compound	space group	functional	result
BaMg9Au2	No. 141	r2SCAN	Au quadrupolar coupling magnitude 115 MHz; highest nuclear quadrupole resonance frequency of gold 64.0 MHz
La2Mg4NiIr	No. 38	r2SCAN	Ir quadrupolar coupling magnitude 556 MHz; highest nuclear quadrupole resonance frequency of iridium 319 MHz
HfAuSi	Pnma	r2SCAN	Au quadrupolar coupling magnitude 147 MHz; highest nuclear quadrupole resonance frequency of gold 75.4 MHz
Cu4Au4Ge	No. 139	r2SCAN	Au quadrupolar coupling magnitude 74.8 MHz; highest nuclear quadrupole resonance frequency of gold 37.4 MHz; zz component of the Ge electric-field-gradient tensor in its principal axis system 0.11 ×10²¹ V/m²; Ge quadrupolar coupling magnitude 0.506 MHz; highest nuclear quadrupole resonance frequency of germanium 0.084 MHz
V2IrC	No. 194	r2SCAN	Ir quadrupolar coupling magnitude 282 MHz; highest nuclear quadrupole resonance frequency of iridium 141 MHz
HfAuZn3	No. 62	r2SCAN	Au quadrupolar coupling magnitude 293 MHz; highest nuclear quadrupole resonance frequency of gold 157 MHz
BaHgSiSe4	No. 40	r²SCAN+rVV10	Hg quadrupolar coupling magnitude 217 MHz; highest nuclear quadrupole resonance frequency of mercury 112 MHz
Zr2OsSi2	No. 127	r2SCAN	Os quadrupolar coupling magnitude 3.15 MHz; highest nuclear quadrupole resonance frequency of osmium 1.58 MHz; zz component of the Si electric-field-gradient tensor in its principal axis system 2.13 ×10²¹ V/m²